Simulation summary

GGA-PBEsol run on orthorhombic B4AlSb2PAs2 (Imm2) finished: mixing enthalpy with respect to Imm2 B4AlP3As2 and Imm2 B4AlSb3As2 = 5.843 meV/atom